Computed values

tetragonal MgHgGePbP4 (I-4, No. 82)
functional: MS1
formation energy from the elements: -0.07 eV/atom

orthorhombic Y2ScAu (Imm2, No. 44)
functional: MS-B86bl
remark: doubtful: it includes the strain energy of another functional's geometry
formation energy from the elements: -0.48 eV/atom

orthorhombic WPt2 (Immm, No. 71)
functional: r²SCAN+SOC
formation energy from the elements: -0.32 eV/atom

tetragonal Ti4CO (I41md, No. 109)
functional: LDA
remark: doubtful: it includes the strain energy of another functional's geometry
formation energy from the elements: -1.50 eV/atom